DFT results

| formula | symmetry | method | result |
|---|---|---|---|
| C22H18CuLu2N2O18 | P-1, #2 | r2SCAN+rVV10 | elastic stiffness C45 2.7 GPa; elastic stiffness C46 7.2 GPa; elastic stiffness C56 8.4 GPa |
| nickel platinum oxide NiPtO3 | R-3, #148 | r2SCAN+U | elastic stiffness C11 337 GPa; elastic stiffness C12 163 GPa; elastic stiffness C13 152 GPa; elastic stiffness C33 247 GPa; elastic stiffness C44 86.8 GPa; elastic stiffness C14 -0.1 GPa |
| YFe6Al6 intermetallic | Immm, #71 | DFT-r2SCAN | elastic stiffness C11 286 GPa; elastic stiffness C12 31.6 GPa; elastic stiffness C13 67.9 GPa; elastic stiffness C22 286 GPa; elastic stiffness C23 12.0 GPa; elastic stiffness C33 277 GPa |
| ScAsO3 | C2/c | DFT-r2SCAN | elastic stiffness C44 50.3 GPa; elastic stiffness C55 56.6 GPa; elastic stiffness C66 36.4 GPa; elastic stiffness C15 -4.9 GPa; elastic stiffness C25 12.4 GPa; elastic stiffness C35 -12.6 GPa |
| ZnGa8Al2 | C2/m | DFT-r2SCAN | elastic stiffness C44 10.5 GPa; elastic stiffness C55 5.4 GPa; elastic stiffness C66 8.5 GPa; elastic stiffness C15 -5.2 GPa; elastic stiffness C25 0.2 GPa; elastic stiffness C35 -4.4 GPa |
| Tm2Co2Al intermetallic | Immm, #71 | DFT-r2SCAN | elastic stiffness C11 149 GPa; elastic stiffness C12 75.8 GPa; elastic stiffness C13 80.2 GPa; elastic stiffness C22 179 GPa; elastic stiffness C23 51.8 GPa; elastic stiffness C33 113 GPa |
| B2GeO5 | P1, #1 | r2SCAN+rVV10 | elastic stiffness C45 4.1 GPa; elastic stiffness C46 7.9 GPa; elastic stiffness C56 -0.5 GPa |
| FeCo4Pt3 intermetallic | Immm, #71 | DFT-r2SCAN | elastic stiffness C11 301 GPa; elastic stiffness C12 174 GPa; elastic stiffness C13 190 GPa; elastic stiffness C22 305 GPa; elastic stiffness C23 181 GPa; elastic stiffness C33 305 GPa |
| potassium sodium tin arsenide K3Na2SnAs3 | Cmce, #64 | r2SCAN+rVV10 | elastic stiffness C11 44.9 GPa; elastic stiffness C12 10.1 GPa; elastic stiffness C13 15.0 GPa; elastic stiffness C22 42.4 GPa; elastic stiffness C23 16.2 GPa; elastic stiffness C33 41.2 GPa |
| strontium cobalt tungsten oxide Sr2CoWO6 | P2_1/c, #14 | r2SCAN+U | elastic stiffness C44 78.6 GPa; elastic stiffness C55 78.9 GPa; elastic stiffness C66 49.0 GPa; elastic stiffness C15 -2.0 GPa; elastic stiffness C25 0.6 GPa; elastic stiffness C35 0.3 GPa |
| barium yttrium silver selenide BaYAgSe3 | Cmcm, #63 | r2SCAN+rVV10 | elastic stiffness C44 15.1 GPa; elastic stiffness C55 27.7 GPa; elastic stiffness C66 38.4 GPa |
| PdPtZn4 intermetallic | C2/m, #12 | DFT-r2SCAN | elastic stiffness C11 211 GPa; elastic stiffness C12 142 GPa; elastic stiffness C13 103 GPa; elastic stiffness C22 178 GPa; elastic stiffness C23 118 GPa; elastic stiffness C33 228 GPa |
| luzonite-type AlAs4Ga3 | - | DFT-r2SCAN | elastic stiffness C11 117 GPa; elastic stiffness C12 51.4 GPa; elastic stiffness C44 59.6 GPa |
| CoSb2O6 | P42/mnm | r2SCAN+U | elastic stiffness C11 255 GPa; elastic stiffness C12 166 GPa; elastic stiffness C13 139 GPa; elastic stiffness C33 420 GPa; elastic stiffness C44 95.8 GPa; elastic stiffness C66 194 GPa |
| Ag2AsO6V | P-1, #2 | DFT-r2SCAN | elastic stiffness C44 15.0 GPa; elastic stiffness C55 20.1 GPa; elastic stiffness C66 26.3 GPa; elastic stiffness C14 -7.7 GPa; elastic stiffness C15 12.0 GPa; elastic stiffness C16 -9.1 GPa |
| lanthanum nickel silicide La3Ni3Si7 | Amm2, #38 | DFT-r2SCAN | elastic stiffness C44 86.8 GPa; elastic stiffness C55 81.8 GPa; elastic stiffness C66 66.1 GPa |
| strontium gallium carbide SrGaC | C2/m, #12 | DFT-r2SCAN | elastic stiffness C46 -7.1 GPa |
| La3RuPd intermetallic | P-1, #2 | DFT-r2SCAN | elastic stiffness C11 48.1 GPa; elastic stiffness C12 32.4 GPa; elastic stiffness C13 33.8 GPa; elastic stiffness C22 65.8 GPa; elastic stiffness C23 33.1 GPa; elastic stiffness C33 92.8 GPa |
| SrZn4Ga3 intermetallic | P4/mmm, #123 | DFT-r2SCAN | elastic stiffness C11 116 GPa; elastic stiffness C12 23.4 GPa; elastic stiffness C13 46.3 GPa; elastic stiffness C33 112 GPa; elastic stiffness C44 25.1 GPa; elastic stiffness C66 23.5 GPa |
| CuNi2Ti3(PO4)6 | P1 | r2SCAN+U | elastic stiffness C11 205 GPa; elastic stiffness C12 115 GPa; elastic stiffness C13 89.9 GPa; elastic stiffness C22 201 GPa; elastic stiffness C23 114 GPa; elastic stiffness C33 223 GPa |
| rhodium tin phosphide Rh2SnP | Pmmn, #59 | DFT-r2SCAN | elastic stiffness C11 236 GPa; elastic stiffness C12 125 GPa; elastic stiffness C13 142 GPa; elastic stiffness C22 280 GPa; elastic stiffness C23 120 GPa; elastic stiffness C33 216 GPa |
| AgMo3O4(PO4)3 | P-1 | r2SCAN+U | elastic stiffness C45 5.6 GPa; elastic stiffness C46 0.6 GPa; elastic stiffness C56 4.8 GPa |
| calcium silver copper fluoride CaAg2CuF6 | P2_1/c, #14 | DFT-r2SCAN | elastic stiffness C11 99.9 GPa; elastic stiffness C12 70.9 GPa; elastic stiffness C13 59.0 GPa; elastic stiffness C22 107 GPa; elastic stiffness C23 53.0 GPa; elastic stiffness C33 84.3 GPa |
| iron aluminum oxide Fe2AlO4 | P4_122, #91 | r2SCAN+U | elastic stiffness C11 319 GPa; elastic stiffness C12 105 GPa; elastic stiffness C13 162 GPa; elastic stiffness C33 223 GPa; elastic stiffness C44 108 GPa; elastic stiffness C66 50.0 GPa |